At the r2SCAN with HSE06 band edges level, a Sn antisite on the Zn site in ilmenite-type SnZnO3 (at the allowed chemical potentials that minimize its formation energy) (remark: further charges may be stable) shows a defect formation energy ΔH_D,q (q = 0, E_F = E_V) of 0.80 eV.